{"compound": "Zr6Sb2Se", "space_group": "P-62m, No. 189", "method": "DFT (r2SCAN)", "density [g/cc]": 7.41, "energy above the lowest-energy combination of other phases [meV atom⁻¹]": 59, "atomisation energy per atom [eV atom⁻¹]": 5.43, "electronic density of states at the Fermi level N(E_F) [per eV per atom]": 1.04}
{"compound": "Mg2Ir5ZnB2", "space_group": "P4/mbm, No. 127", "method": "PBEsol, Reuss's bound at 300 K", "Reuss lower bound on the bulk modulus at T = 300 K from GGA-PBEsol [GPa]": 219}
{"compound": "olivine-type Mg2SnSe4", "method": "r2SCAN+rVV10", "computed Kane energy parameter of the lowest vertical band-to-band transition [eV]": 4.37}
{"compound": "tantalum carbide", "space_group": "P63/mmc, No. 194", "method": "isotropic Eliashberg theory in PBEsol", "superconducting critical temperature T_c from the isotropic Eliashberg equations [K]": 0.0, "measured": "TaC (face-centred cubic, Fm-3m): superconducting temperature = 10 K"}